Simulation summary

Crystal	Symmetry	Case	Method	Remark	Defect formation enthalpy ΔHf [eV]
Au6Cu	P4/mmm	neutral carbon interstitial, 28-atom cell, Cu-rich growth conditions	PBEsol	doubtful	3.45
SrYAgSe3	C2/m	neutral missing silver atom, 36-site supercell, all Δμ = 0 relative to the elemental phases	rMS-RPBEl	doubtful: it includes the strain energy of another functional's geometry	0.35
Na2CdMnCl6	R3	neutral missing sodium atom (site 1 of 2), 30-site supercell, all Δμ = 0 relative to the elemental phases	LDA	doubtful: it includes the strain energy of another functional's geometry	3.60
Ba3Sc2O7	I4/mmm	neutral interstitial barium, 24-site supercell, all Δμ = 0 relative to the elemental phases	HSE06	doubtful: it includes the strain energy of another functional's geometry	-3.84
In2GaAs2Sb	Pmm2	neutral missing arsenic atom (site 1 of 4), 24-site supercell, all Δμ = 0 relative to the elemental phases	vdW-DF2	doubtful: it includes the strain energy of another functional's geometry	1.18
Sr2Pt4Zn3Al	P-4m2	neutral zinc antisite on the platinum site (site 1 of 3), 40-site supercell, all Δμ = 0 relative to the elemental phases	r2SCAN	-	1.37
W3VS5Se3	Pm	neutral tungsten antisite on the selenium site (site 3 of 3), 24-site supercell, all Δμ = 0 relative to the elemental phases	PET-OMAD-S (machine-learned potential)	doubtful: it includes the strain energy of another functional's geometry	5.09
YRh5SnP2	P4/mmm	neutral rhodium antisite on the tin site, 36-site supercell, all Δμ = 0 relative to the elemental phases	PET-OMAD-S (machine-learned potential)	-	2.66